Formula	Symmetry	Case	Theory	Result
La<sub>2</sub>NiO<sub>2</sub>	I4/mmm, No. 139	cell parameters taken from La<sub>2</sub>NiN<sub>2</sub>	r²SCAN	mean nearest-neighbour distance 2.105 angstrom; avg. 1NN shell distance (O site) 1.882 angstrom
YZn<sub>2</sub>Al	R-3m, No. 166	cell parameters taken from YPd<sub>2</sub>Al	r²SCAN	mean nearest-neighbour distance 2.716 angstrom; average nearest-neighbor distance at the 10-coordinate Zn site 2.857 angstrom
Au<sub>2</sub>HPS<sub>4</sub>	P1, No. 1	(001)-plane biaxial strain: +3%, cell clamped out of plane	r²SCAN	mean nearest-neighbour distance 1.945 angstrom; shortest H–neighbor distance in the first coordination shell 1.352 angstrom; distance from hydrogen to the furthest atom in its first coordination sphere 1.352 angstrom
2H-NbS2	P63/mmc	+2.4% biaxial strain in the (0001) plane, other dimensions held	r²SCAN+D3(BJ)	mean nearest-neighbour distance 2.494 angstrom; shortest Nb–neighbor distance in the first coordination shell 2.494 angstrom; distance from niobium to the furthest atom in its first coordination sphere 2.494 angstrom
InAlSb<sub>2</sub>	C222, No. 21	cell parameters taken from InGaSb<sub>2</sub>	r²SCAN	mean nearest-neighbour distance 2.880 angstrom; average nearest-neighbor distance at the 6-coordinate Al site 2.934 angstrom
L21 Fe<sub>2</sub>GaV	-	(001)-plane biaxial strain: -2.25%, cell clamped out of plane	r²SCAN	mean nearest-neighbour distance 2.415 angstrom; shortest Ga–neighbor distance in the first coordination shell 2.415 angstrom; distance from gallium to the furthest atom in its first coordination sphere 2.415 angstrom
Cu<sub>2</sub>SnSeTe<sub>2</sub>	Cmc2<sub>1</sub>, No. 36	cell parameters taken from Cu<sub>2</sub>GeSeTe<sub>2</sub>	r²SCAN	mean nearest-neighbour distance 2.445 angstrom; average nearest-neighbor distance at the 4-coordinate Sn site 2.673 angstrom
MgZrIrTl	F-43m, No. 216	cell parameters taken from MgZrIrAl	r²SCAN	mean nearest-neighbour distance 2.780 angstrom; average nearest-neighbor distance at the 8-coordinate Tl site 2.780 angstrom